optB88-vdW//rev-vdW-DF2 predicts that the reaction CC(C)CHCHCC* → CCHCHC(C)C* + C* on Ru(10-15) (remark: not checked against measurements) has a reaction energy E_rxn, non-interacting separate adsorbates of 0.34 eV. optB88-vdW//rev-vdW-DF2 predicts that CH3C(a) → CH2C(a) + H(a) on the Mo(321) facet (remark: not checked against measurements) has a reaction energy E_rxn, non-interacting separate adsorbates of -0.53 eV.